We ran PBE on hexagonal WO3 [P6/mmm] and found that its D_calc is 6.29 g/cc and its crystal binding energy relative to isolated atoms is 6.57 eV/atom. As measured, WO3 (P21/c) has a density of 7.16 g/cm³ (crystalline, approximate) and a cohesive energy of 2439.8 kJ/mol (enthalpy of atomisation at 298.15 K). When Ba4NI4Cl [I222] is calculated with r²SCAN+rVV10, the D_calc is 4.59 g/cc, the formation energy with respect to competing phases is 21 meV atom⁻¹ and the crystal binding energy relative to isolated atoms is 4.04 eV/atom. We ran r2SCAN on nickel manganese thorium oxide (Ni3Mn4ThO12) [Im-3] and found that its D_calc is 6.85 g/cc, its formation energy with respect to competing phases is 96 meV atom⁻¹, its crystal binding energy relative to isolated atoms is 5.40 eV/atom and its total DOS at the Fermi energy is 0.20 per eV per atom. When strontium cobalt oxide (Sr4Co4O11) [R-3m] is calculated with r²SCAN+U, the D_calc is 5.22 g/cc and the formation energy with respect to competing phases is 81 meV atom⁻¹. When Ni6Sb2O11 [P-1] is calculated with r²SCAN+U, the D_calc is 6.14 g/cc. When ZrNS [P-3m1] is calculated with r2SCAN, the D_calc is 4.78 g/cc, the formation energy with respect to competing phases is 209 meV atom⁻¹, the crystal binding energy relative to isolated atoms is 5.97 eV/atom and the total DOS at the Fermi energy is 0.03 per eV per atom. When LaGe2SbSe6 [R3] is calculated with rev-vdW-DF2, the D_calc is 5.13 g/cc and the formation energy with respect to competing phases is 83 meV atom⁻¹. We ran PBE on zirconium cobalt arsenide (ZrCoAs) [F-43m] and found that its D_calc is 7.51 g/cc, its formation energy with respect to competing phases is 11 meV atom⁻¹ and its crystal binding energy relative to isolated atoms is 5.60 eV/atom. When AlCrO4H2 [P-3m1] is calculated with r2SCAN, the D_calc is 3.75 g/cc, the formation energy with respect to competing phases is 33 meV atom⁻¹ and the crystal binding energy relative to isolated atoms is 5.07 eV/atom. When AgSbP2 [I-42d] is calculated with r²SCAN+rVV10, the D_calc is 5.06 g/cc, the formation energy with respect to competing phases is 240 meV atom⁻¹ and the crystal binding energy relative to isolated atoms is 3.06 eV/atom. We ran r²SCAN+rVV10 on barium platinum sulfide (Ba3PtS5) [P63/mcm] and found that its D_calc is 5.56 g/cc, its formation energy with respect to competing phases is 131 meV atom⁻¹ and its crystal binding energy relative to isolated atoms is 4.78 eV/atom. We ran r²SCAN+U on barium strontium iron oxide (Ba3Sr2Fe3O12) [P1] and found that its D_calc is 5.53 g/cc and its formation energy with respect to competing phases is 52 meV atom⁻¹. We ran PBEsol on Ca2Cu3O6 [P2/m] and found that its D_calc is 4.42 g/cc and its total DOS at the Fermi energy is 0.43 per eV per atom. When Cs3Rb2(SCN)5 [P1] is calculated with r2SCAN, the D_calc is 2.71 g/cc. When vanadium molybdenum carbide (VMoC2) [P63/mmc] is calculated with r2SCAN, the D_calc is 7.16 g/cc, the crystal binding energy relative to isolated atoms is 6.60 eV/atom and the total DOS at the Fermi energy is 0.25 per eV per atom. When Hf4Os5Ga intermetallic [R-3m] is calculated with PBE, the D_calc is 17.21 g/cc, the formation energy with respect to competing phases is 55 meV atom⁻¹, the crystal binding energy relative to isolated atoms is 7.54 eV/atom and the total DOS at the Fermi energy is 0.51 per eV per atom.